First-principles data

1. YSiO (R-3m, no. 166): MS1 atomic volume 17.3 Å3/atom
2. SnGa4Sb2Te (Fmm2, no. 42): r²SCAN d_max from Sn to its first coordination shell 2.608 Å
3. CaLa2IrO6 (R-3): HSE12 max. atomic spin moment m_s 0.750 μB
4. ZnS (P63mc, no. 186), under an applied pressure of 5 GPa: GGA-PBEsol calculated minimum direct band gap 2.346 eV; vs experimental value: ZnS (zincblende, F-43m) at ambient pressure: band gap 3.66 eV (300 K, direct)